First-principles data

Within DFT (PBEsol), TiAgGa2 (space group I-4m2, #119) is found to have a θ_D from elastic constants of 323.3 K.
B2AlP2Sb (space group P3m1, #156) was studied in DFT-LDA, where its θ_D from elastic constants equals 576.9 K.
Ba3PbSe4 (space group Pm-3m, #221) was studied in DFT-LDA, where its θ_D from elastic constants equals 207.1 K.
TiHfCP (space group P3m1) was studied in DFT (PBEsol), where its θ_D from elastic constants equals 387.0 K.
Within DFT-LDA, ZnGeN2 (space group R-3m) is found to have a θ_D from elastic constants of 610.9 K.
Within DFT (PBEsol), GaBPSb (space group P3m1) (+4.5% biaxial strain in the (0001) plane) is found to have a θ_D from elastic constants of 417.5 K.
BGaP2 (space group P-4m2, #115) was studied in DFT (PBEsol), where its θ_D from elastic constants equals 618.9 K.
Within DFT (PBEsol), YHg2 (space group P6/mmm) is found to have a θ_D from elastic constants of 202.7 K.
Within r2SCAN meta-GGA, AlZrC2 (space group R-3m, #166) is found to have a θ_D from elastic constants of 587.7 K.
LiYTe2 (space group R-3m, #166) was studied in DFT-LDA, where its θ_D from elastic constants equals 230.2 K.
ordered Sc0.5Ga0.5N (space group P3m1, #156) was studied in DFT (PBEsol), where its θ_D from elastic constants equals 505.9 K.
potarite (PdHg) was studied in r2SCAN meta-GGA, where its θ_D from elastic constants equals 194.6 K.
Within DFT (PBEsol), AgCuAl (space group P3m1, #156) is found to have a θ_D from elastic constants of 313.1 K.
TaTiW2 (space group P4/mmm, #123) was studied in r2SCAN meta-GGA, where its θ_D from elastic constants equals 273.6 K.
Within DFT (PBEsol), ordered MoAs0.5P0.5 (space group P-6m2, #187) is found to have a θ_D from elastic constants of 529.8 K.
Experiment gives unstrained AuGa2 (fluorite, Fm-3m) a Debye temperature of 196 K. Within DFT (PBEsol), fluorite-type AuGa2 (on the lattice of PtGa2) is found to have a θ_D from elastic constants of 168.2 K.
TaAl2B6 (space group R-3m, #166) was studied in PET-OMAD-S (machine-learned potential), where its θ_D from elastic constants equals 753.4 K.
Within DFT (PBEsol), TaSiC2 (space group R3m, #160) is found to have a θ_D from elastic constants of 493.9 K.
Within DFT (PBEsol), ordered K0.5Li0.5F (space group P4/mmm, #123) is found to have a θ_D from elastic constants of 426.5 K.
D022 VAl3 was studied in DFT (PBEsol), where its θ_D from elastic constants equals 707.6 K.
LiAlTe2 (space group I-42d, #122) was studied in DFT (PBEsol), where its θ_D from elastic constants equals 187.7 K.
Within DFT (PBEsol), SnHfO4 (space group Cmmm) is found to have a θ_D from elastic constants of 495.8 K.
ordered In0.5Ga0.5N (space group P-4m2, #115) (+1.2% uniaxial strain along [001]) was studied in DFT (PBEsol), where its θ_D from elastic constants equals 466.6 K.
La3ScP4 (space group Pm-3m) was studied in DFT (PBEsol), where its θ_D from elastic constants equals 351.3 K.
NiRu (space group P4/mmm, #123) was studied in DFT (PBEsol), where its θ_D from elastic constants equals 503.4 K.
Experimentally, Na (P63/mmc) has a Debye temperature of 159 K (hcp, calorimetric). Within DFT-LDA, Na (space group P63/mmc, #194) is found to have a θ_D from elastic constants of 176.9 K.
Within DFT (PBEsol), YAuGa (space group P63/mmc, #194) is found to have a θ_D from elastic constants of 282.7 K.
HfMoCN (space group P3m1, #156) was studied in DFT (PBEsol), where its θ_D from elastic constants equals 588.6 K.
Within DFT (PBEsol), IrPtAl2 (space group P4/mmm, #123) is found to have a θ_D from elastic constants of 366.3 K.
HfTaC2 (space group P4/nmm) (2 + 2 superlattice) was studied in DFT (PBEsol), where its θ_D from elastic constants equals 577.0 K.
As measured, SiO2 (quartz, P3121) has a Debye temperature of 586 K (single crystal). β-cristobalite SiO2 (space group I-42d, #122) was studied in DFT (PBEsol), where its θ_D from elastic constants equals 470.3 K.
CaPbS2 (space group P4/mmm, #123) was studied in DFT (PBE), where its θ_D from elastic constants equals 283.3 K.